Computed values

compound & space group & system & method & workfunction [eV] & experiment \\
\hline
orthorhombic SmIrSb (samarium iridium antimonide) & #62 & (101) facet & r2SCAN+rVV10 & 3.19 & - \\
cubic CuMn$_{2}$Te$_{4}$ (copper manganese telluride) & #227 & (111) facet & DFT (r2SCAN) & 4.75 & - \\
WMoB & Fmmm & (131) surface & DFT (PBEsol) & 4.82 & - \\
triclinic Ag-Au-Sn compound Ag$_{5}$Au$_{4}$Sn (10-1) surface & #2 & - & DFT (r2SCAN) & 4.55 & - \\
Pd4Cu3 & C2/m & (421) surface & DFT (r2SCAN) & 4.88 & - \\
tetragonal MgHf$_{4}$N$_{5}$ (magnesium hafnium nitride) & #87 & (001) facet & DFT (r2SCAN) & 1.84 & - \\
triclinic Fe$_{13}$Ge$_{2}$ (iron germanide) & #2 & (023) facet & DFT (r2SCAN) & 4.70 & - \\
cubic Y-Cu-In compound YCu$_{4}$In (100) surface & #216 & - & DFT (r2SCAN) & 3.03 & - \\
Fe7Ni3 & C2/m & (30-1) surface & DFT (r2SCAN) & 4.79 & - \\
monoclinic Hf$_{5}$O$_{2}$N$_{5}$ (101) surface & #12 & - & DFT (r2SCAN) & 3.61 & - \\
TbNiGa4 & Cmcm & (112) surface, no spin & DFT (r2SCAN) & 4.22 & - \\
Mg4CuIn & C2/c & (010) surface & DFT (r2SCAN) & 3.81 & - \\
tetragonal FeAl$_{4}$Si (iron aluminum silicide) & #140 & (110) facet, spin-unpolarized & DFT (r2SCAN) & 4.31 & - \\
Nb4Co4Si7 & I4/mmm & (211) surface, no spin & DFT (r2SCAN) & 4.49 & - \\
orthorhombic Zr-Ag-Zn compound Zr$_{3}$Ag$_{4}$Zn$_{2}$ (010) surface & #66 & - & r2SCAN+rVV10 & 4.56 & - \\
MnFe2Ge3 & Cmmm & (001) surface & DFT (r2SCAN) & 5.00 & - \\
hexagonal Zr$_{2}$GeTe (0001) surface & #194 & - & r2SCAN+rVV10 & 4.61 & - \\
tetragonal KOsSi (potassium osmium silicide) & #129 & (001) facet & r2SCAN+rVV10 & 2.10 & - \\
hexagonal LuTiB$_{4}$ (lutetium titanium boride) & #191 & (10-12) facet & DFT (r2SCAN) & 3.83 & - \\
monoclinic Fe$_{4}$AlGe (iron aluminum germanide) & #12 & (31-2) facet & DFT (r2SCAN) & 4.56 & - \\
monoclinic Hf$_{2}$Ti$_{3}$C$_{4}$ (hafnium titanium carbide) & #12 & (101) facet & DFT (r2SCAN) & 3.79 & - \\
orthorhombic Sr-Pd-In compound SrPdIn$_{4}$ (100) surface & #63 & - & DFT (r2SCAN) & 3.85 & - \\
orthorhombic Li-Au compound Li$_{6}$Au (221) surface & #63 & - & DFT (PBEsol) & 3.05 & - \\
orthorhombic Hf$_{2}$CuSi$_{4}$ (hafnium copper silicide) & #63 & (101) facet & DFT (r2SCAN) & 4.27 & - \\
hexagonal Mn-Ir compound Mn$_{3}$Ir (10-13) surface & #194 & - & DFT (r2SCAN) & 4.19 & - \\
B11 TiAu (001) surface & #129 & - & DFT (r2SCAN) & 4.80 & - \\
B2 TiTc (221) surface & - & - & DFT (r2SCAN) & 4.04 & - \\
hexagonal Fe-Sn compound FeSn$_{2}$ (10-11) surface & #180 & - & DFT (r2SCAN) & 4.31 & - \\
orthorhombic Y-Co-Ni compound YCo$_{3}$Ni$_{2}$ (041) surface & #65 & - & DFT (r2SCAN) & 3.87 & - \\
orthorhombic Ca$_{7}$Tl$_{2}$AlO$_{2}$ (calcium thallium aluminum oxide) & #38 & (010) facet & r2SCAN+rVV10 & 2.98 & - \\
orthorhombic Y-Cu-Ga compound Y$_{3}$Cu$_{2}$Ga$_{9}$ (031) surface & #71 & - & DFT (r2SCAN) & 3.73 & - \\
alpha-MoSi2 & I4/mmm & (110) surface & DFT (r2SCAN) & 4.09 & MoSi2 (I4/mmm): work function = 4.5 eV \\